DFT results

α-cristobalite SiO2(101) slab terminated by 4.9 single Si–OH groups per nm² of surface, etch step (*O)HfF3 + H2O(g) → *OH + HfF3(OH)(g) (H2O breaking the last Hf-O back bond; once the site has reacted with 2 HF; Hf in place of the reacting Si atom; the site also has a dative bond to *OH), 1.63 nm² cell; RPBE//r²SCAN+rVV10 (remark: not checked against measurements; the reference surface relaxed to a lower form); adsorption energy before reaction (negative if bound) -0.23 eV; reaction energy (from the separated reactants to the separated products) 0.35 eV; reaction energy (from the separated reactants to the separated products, at the best site found) 0.31 eV
aqueous Sc-N scission with HF as the etching species (Sc(OH)F(H2O)-NHSc(OH)2(H2O) cluster for ScN), 3 further explicit waters, etchant at 1 mol/L, a path on which the metal first binds the new group; ωB97M-V/SMD//B3LYP-D4 (remark: this method missed its lab check; the metal has fewer neighbors than in many solids, so may react far more easily than its film; the metal may hold too few waters; ωB97M-V's barriers on metals are below measured ones; forms with a further bridge, which can be much lower, were left out); gas-phase electronic part of the Gibbs energy barrier at 25 °C 88.2 kJ/mol; continuum solvation part of the Gibbs energy barrier at 25 °C -37.8 kJ/mol; zero-point part of the Gibbs energy barrier at 25 °C -6.9 kJ/mol; thermal enthalpy part of the Gibbs energy barrier at 25 °C 0.7 kJ/mol; entropic (-TΔS) part of the Gibbs energy barrier at 25 °C -2.2 kJ/mol
wurtzite gallium nitride (P63mc), Ni-on-Ga substitution (Ni_{Ga}), charge -1, 2 unpaired electrons, no free-carrier scattering, 1e20 defects/cm³, averaged over directions; PBEsol (partly with r²SCAN force constants) + T-matrix and Boltzmann transport (remark: the same calculation in r2SCAN missed its lab check on dopants that give free carriers; the defect's scattering is probably a little low; leaves out scattering by the defect's spin or reorientation; from a small supercell, whose images affect the defect strongly; sensitive to a small gap between the defect's levels); lattice thermal conductivity at 200 K 148 W/(m K); lattice thermal conductivity at 400 K 86.9 W/(m K); lattice thermal conductivity at 600 K 62.8 W/(m K)
zinc-blende GaAs (F-43m), C on As's site next to a vacancy of Ga, net spin 0 μB at charge 0 and 1 μB at charge -1, in a metastable form at charge -1; DD-r²SCAN + one-dimensional multiphonon theory with HSE06 coupling (remark: the same atoms are lower as another defect; the pair isn't bound at some charges; such values missed their lab check badly, and real capture can be far faster); direct multiphonon capture cross-section at 300 K (electron capture at charge 0) 2.1e-15 cm²